Crystal & Space group & System & Functional & Remark & Result \\
\hline
HfTiS$_2$Se$_2$ & Pm, monoclinic & two-dimensional crystal, 2L & LDA & doubtful & work function φ 5.82 eV \\
BaMg$_5$Al$_2$ & Immm, orthorhombic & Ba-site Sr (Sr$_{\mathrm{Ba}}$), 25% Sr doping & r2SCAN+SOC & - & electronic density of states near the Fermi level (within about 0.4 eV) 0.384 states/eV per atom \\